Computed values

Li6Au5Zn in C2/m was studied in r2SCAN meta-GGA, where its resistivity–mean free path product along the worst axis equals 13.8 ×10⁻¹⁶ Ω m².
La4Rh2In5 in P2/m, no. 10 was studied in r2SCAN meta-GGA, where its resistivity–mean free path product along the worst axis equals 28.2 ×10⁻¹⁶ Ω m².
CaAu5Al in I-4m2, no. 119 was studied in r2SCAN meta-GGA, where its resistivity–mean free path product along the worst axis equals 18.4 ×10⁻¹⁶ Ω m².
BaCu2Sb3 in I4/mmm, no. 139 was studied in r2SCAN+rVV10, where its resistivity–mean free path product along the worst axis equals 299 ×10⁻¹⁶ Ω m².
Cu3Au6Ga2 in P-1, no. 2 was studied in r2SCAN meta-GGA, where its resistivity–mean free path product along the worst axis equals 13.9 ×10⁻¹⁶ Ω m².
Within r2SCAN+rVV10, La8CN3 in C2/m, no. 12 is found to have a resistivity–mean free path product along the worst axis of 46.5 ×10⁻¹⁶ Ω m² and a spin polarisation of the current of 8 %.
ScCu5Au6 in Cmmm, no. 65 was studied in r2SCAN meta-GGA, where its resistivity–mean free path product along the worst axis equals 12.7 ×10⁻¹⁶ Ω m².
Within r2SCAN meta-GGA, BaZn2 in C2/m, no. 12 is found to have a resistivity–mean free path product along the worst axis of 76.2 ×10⁻¹⁶ Ω m².
Within r2SCAN meta-GGA, Sr2Pt12Ge7 in P-6, no. 174 is found to have a resistivity–mean free path product along the worst axis of 33.1 ×10⁻¹⁶ Ω m².
Within r2SCAN+rVV10, Rb3MgPa3S8 in R-3m is found to have a resistivity–mean free path product along the worst axis of 634 ×10⁻¹⁶ Ω m² and a spin polarisation of the current of 100 %.
La3As2 in R-3m, no. 166 was studied in r2SCAN+rVV10, where its resistivity–mean free path product along the worst axis equals 183 ×10⁻¹⁶ Ω m².
Sc2MoAg in P4/mmm, no. 123 was studied in r2SCAN meta-GGA, where its resistivity–mean free path product along the worst axis equals 12.3 ×10⁻¹⁶ Ω m².